Simulation summary

free-standing (-111) slab of monoclinic (P21/c) HfO2 with 2 cation layers, before adsorption / one-shot HSE06 on r2SCAN+rVV10 orbitals and geometries (remark: not checked against measurements; the k-mesh can miss a band edge) / χ (bulk CBM, two-surface average) 2.07 eV
Pca2_1 Hf0.5Zr0.5O2 (111) slab in vacuum (8 cation layers), polarization along the c axis, alternating Hf/Zr layers, per 45 Å² surface cell: 4 adsorbed H2O per side, 1 H⁺ moved from the positive to the negative side / r2SCAN+rVV10 (remark: not checked against measurements; some molecules are loosely bound and turn easily; sensitive to the arrangement of H; the k-mesh can miss a band edge) / EA (bulk band edge, positive polar face) 1.82 eV / electron affinity χ of the negatively poled surface, referenced to the bulk conduction band minimum 0.56 eV
Pca2_1 ZrO2 (001) slab in vacuum (12 cation layers), polar axis along c, 1×2 supercell, 1 O²⁻ transferred from the negative to the positive surface per 53 Å² / one-shot HSE06 on r2SCAN+rVV10 orbitals and geometries (remark: not checked against measurements; the k-mesh can miss a band edge) / EA (bulk band edge, positive polar face) 2.58 eV / electron affinity χ of the negatively poled surface, referenced to the bulk conduction band minimum 2.80 eV